{"compound": "Zr8CN2", "space_group": "C2/m, monoclinic", "method": "PET-OMAD-S (machine-learned potential)", "remark": "without LO-TO splitting", "highest zone-center phonon [cm-1]": 613}
{"compound": "TiCo3Al2", "space_group": "Cmmm, orthorhombic", "method": "PET-OMat-S (machine-learned potential)", "remark": "without LO-TO splitting", "highest zone-center phonon [cm-1]": 384}
{"compound": "Al2SSe2", "space_group": "Imm2, orthorhombic", "method": "PBEsol", "remark": "without LO-TO splitting", "highest zone-center phonon [cm-1]": 477}
{"compound": "InSbTe2", "space_group": "P2_1/m, monoclinic", "method": "r²SCAN+rVV10", "remark": "without LO-TO splitting", "highest zone-center phonon [cm-1]": 144}
{"compound": "K2PdNiH6", "space_group": "P-3m1, trigonal", "method": "PBEsol", "remark": "without LO-TO splitting", "highest zone-center phonon [cm-1]": 1504}
{"compound": "Ti6RuFe", "space_group": "I4/mmm, tetragonal", "method": "PBEsol", "remark": "without LO-TO splitting", "highest zone-center phonon [cm-1]": 304}
{"compound": "Pd6Ge2Sb", "space_group": "P-62m, hexagonal", "method": "PET-OMat-S (machine-learned potential)", "remark": "without LO-TO splitting", "highest zone-center phonon [cm-1]": 215}
{"compound": "Sc2Ag3Ga2", "space_group": "Cmmm, orthorhombic", "method": "MACE-MPA-0 (machine-learned potential)", "remark": "without LO-TO splitting", "highest zone-center phonon [cm-1]": 254}
{"compound": "In2GaP2As", "space_group": "P-3m1, trigonal", "method": "PET-OMat-S (machine-learned potential)", "remark": "without LO-TO splitting", "highest zone-center phonon [cm-1]": 212}
{"compound": "CaCo2SiP", "space_group": "I4mm, tetragonal", "method": "MACE-MPA-0 (machine-learned potential)", "remark": "without LO-TO splitting", "highest zone-center phonon [cm-1]": 339}
{"compound": "Ir3Zn", "space_group": "I4/mmm", "method": "PET-OMAD-S (machine-learned potential)", "remark": "without LO-TO splitting", "highest zone-center phonon [cm-1]": 210}
{"compound": "ordered Mg0.5Zn0.5SiO3", "space_group": "C2/c, monoclinic", "method": "SevenNet-l3i5 (machine-learned potential)", "remark": "without LO-TO splitting", "highest zone-center phonon [cm-1]": 1033}